{"compound": "As3S2SbSe4", "space_group": "Cm", "method": "HSE06+D3(BJ)", "computed VBM–CBM gap [eV]": 0.9}
{"compound": "Si6TaTiW", "space_group": "Fmm2", "method": "PET-MAD-S 1.6 (machine-learned potential)", "lowest q = 0 optical phonon frequency ν_opt (minus sign if imaginary) [cm⁻¹]": 125.5}
{"compound": "S2Se5TeTi4", "space_group": "P3m1", "method": "r2SCAN+rVV10", "near-Fermi-level density of states (DOS, window half-width ≈ 0.4 eV) [states/eV per atom]": 0.353}
{"compound": "As2BrISr4", "space_group": "R-3m", "method": "DFT-LDA", "cell volume per atom [Å^3/atom]": 32}
{"compound": "ordered PbSe0.8Te0.2", "space_group": "R-3m", "method": "GFN1-xTB (tight binding)", "Hill-averaged shear modulus G_H [GPa]": 49.16, "Hill-averaged Young's modulus [GPa]": 126.2, "elastic modulus C11 [GPa]": 164.3, "elastic modulus C12 [GPa]": 42.45, "elastic modulus C13 [GPa]": 85.11, "elastic modulus C33 [GPa]": 122.3}
{"compound": "NbPt", "space_group": "P4/nmm", "method": "r²SCAN", "intrinsic resistivity at 300 K [μΩ cm]": 15}
{"compound": "MoNiAl", "space_group": "P-6m2", "method": "SevenNet-0 (machine-learned potential)", "K_0 [GPa]": 214}
{"compound": "IrRhSn4", "space_group": "P4/mmm", "method": "HSE", "computed VBM–CBM gap [eV]": 0.0}
{"compound": "Lu2AuZn", "space_group": "Pm", "method": "GGA-PBEsol", "lowest q = 0 optical phonon frequency ν_opt (minus sign if imaginary) [cm⁻¹]": 69.05}
{"compound": "zinc-blende BeSe", "space_group": "F-43m", "method": "DD-PBE0", "computed VBM–CBM gap [eV]": 3.6, "expt.": "band gap 4.3 eV (adamantine, 300 K)"}
{"compound": "Al3N2P", "space_group": "I-4m2", "system": "at the lattice parameters of Ga3N2P", "method": "HISS", "computed minimum direct energy gap [eV]": 1.811}
{"compound": "Au3InSb2", "space_group": "I4/mmm", "method": "r²SCAN", "cell volume per atom [Å^3/atom]": 23}
{"compound": "Pt2ScZn", "space_group": "I4/mmm", "system": "uniaxial [100] strain of -1.5%", "method": "MACE-MPA-0 (machine-learned potential)", "elastic strain energy [meV per atom]": 1.371, "uniaxial normal stress (compression negative) [GPa]": -1.800}
{"compound": "LaHgO6I", "space_group": "P312", "method": "r2SCAN+D3(BJ)", "computed VBM–CBM gap [eV]": 2.3}
{"compound": "AlAuS2", "space_group": "C2", "method": "TASK", "m_e* [m₀]": 0.34}
{"compound": "HgTe3Zn2", "space_group": "Imm2", "method": "CAM-B3LYP", "computed VBM–CBM gap [eV]": 3.6}
{"compound": "Ba3STe2", "space_group": "I4/mmm", "method": "HSE", "cell volume per atom [Å^3/atom]": 40}
{"compound": "ordered Mg0.8Zn0.2O", "space_group": "R-3m", "system": "+0.8% biaxial strain parallel to (0001)", "method": "r²SCAN", "cell volume per atom [Å^3/atom]": 9}
{"compound": "Al3Mo", "space_group": "P4/mmm", "method": "GGA-PBEsol", "remark": "doubtful", "near-Fermi-level density of states (DOS, window half-width ≈ 0.2 eV) [states/eV per atom]": 0.596, "mean magnitude of the group velocity on the Fermi surface [10⁵ m/s]": 5.006}
{"compound": "Br6K2Th", "space_group": "P-31m", "system": "uniaxial [11-20] strain of +1%", "method": "rVV10", "cell volume per atom [Å^3/atom]": 39}
{"compound": "MgO6Zn5", "space_group": "P-3m1", "method": "GGA-PBEsol", "m_h* (harmonic average over directions) [m₀]": 1.081, "Hill-averaged shear modulus G_H [GPa]": 74.06, "Hill-averaged Young's modulus [GPa]": 195.6, "elastic modulus C11 [GPa]": 294.1, "elastic modulus C12 [GPa]": 130.7}
{"compound": "CNTi8", "space_group": "Fm-3m", "method": "HISS", "near-Fermi-level density of states (DOS, window half-width ≈ 0.4 eV) [states/eV per atom]": 0.872, "Hill-averaged shear modulus G_H [GPa]": 74.30, "Hill-averaged Young's modulus [GPa]": 195.9, "highest phonon frequency at q = 0 for the cell used in the calculation [cm⁻¹]": 616.6, "mixing energy relative to Ti4N and Ti4C in the Pm-3m structure [meV per atom]": -6.108, "Voigt-Reuss-Hill Poisson ratio ν_VRH": 0.318}
{"compound": "Al2W", "space_group": "Cmcm", "system": "6 GPa", "method": "optB88-vdW", "remark": "without LO-TO splitting", "maximum zone-center phonon frequency (no LO-TO splitting) [cm⁻¹]": 421}
{"compound": "CuPd2Zr", "space_group": "I4/mmm", "method": "r²SCAN", "volumetric mass density [g cm⁻³]": 9.849, "mean nearest-neighbour distance [Å]": 2.791, "unit-cell parameter a [Å]": 3.978, "cell parameter along the c axis [Å]": 7.834, "average of the 12 shortest interatomic distances from the Cu site [Å]": 2.798}
{"compound": "CdInMn", "space_group": "Pmmm", "system": "at the lattice parameters of MnInAl", "method": "r²SCAN", "net magnetization [Bohr magnetons per atom]": 0.0}
{"compound": "AlCuPtTi", "space_group": "P42/mmc", "method": "GGA-PBEsol", "computed VBM–CBM gap [eV]": 0.0}
{"compound": "ZnHfO3", "space_group": "R-3", "method": "LDA+U", "m_e* [m₀]": 0.40}
{"compound": "ordered Al0.5In0.5S", "space_group": "R-3m", "method": "MACE-MPA-0 (machine-learned potential)", "remark": "without LO-TO splitting", "maximum zone-center phonon frequency (no LO-TO splitting) [cm⁻¹]": 360}
{"compound": "Ti2SiN", "space_group": "R3m", "method": "r²SCAN", "basal-plane ρ_e-ph at 300 K [μΩ cm]": 8.392, "phonon-induced electrical resistivity in the c direction at 300 K [μΩ cm]": 60.91, "total EPC strength λ": 0.246, "electronic mean free path ℓ at 300 K [nm]": 12.32}
{"compound": "Al2O5Sn", "space_group": "Cmcm", "method": "r²SCAN", "cell volume per atom [Å^3/atom]": 11}
{"compound": "KSe", "space_group": "P63/mmc", "system": "on the lattice of KTe", "method": "HSE", "computed VBM–CBM gap [eV]": 1.9}
{"compound": "Cs4Pt2S2SeTe", "space_group": "Cm", "system": "6 GPa", "method": "r²SCAN", "unit-cell parameter a [Å]": 8.174, "cell length b [Å]": 10.32, "cell parameter along the c axis [Å]": 7.471, "volumetric mass density [g cm⁻³]": 7.070, "mean nearest-neighbour distance [Å]": 2.795, "shortest Se–X distance (X in the first shell) [Å]": 2.460}